Simulation summary

Calculations on a bismuth-on-tellurium substitution in a sheet of ZrSeTe (biaxial strain ε∥ = -2%, Bi doping level 8.33%) with PBE yield a density of states within about 0.4 eV of the Fermi level of 0.335 states/eV per atom.

Calculations on Ni2MnAl (space group P4/mmm) with PBEsol yield a density of states within about 0.4 eV of the Fermi level of 0.581 states/eV per atom, a spin polarisation near the Fermi level of -35.44 % and a largest spin moment on one atom of 3.174 μB.